Computed values

## orthorhombic yttrium phosphate (space group Pnma)
DFT-r2SCAN results
ion-clamped dielectric constant (r²SCAN): 2.64